Calculated properties

## Mn₂₂AlC₆ [#225]
r²SCAN results
Fermi-level density of states: 0.61 per eV per atom